1. gas-phase oxidative addition Ir(MeCp) + SiHCl3 → IrH(SiCl3)(MeCp): PW6B95-D3(BJ)//ωB97X-D3(BJ) (remark: the same calculation in ωB97M-V missed its lab check on transition metals' reaction enthalpies; strong spin-orbit coupling is left out; an atom bridges the metal and another atom in the product) H(products) − H(reactants) at 298 K -360.7 kJ mol⁻¹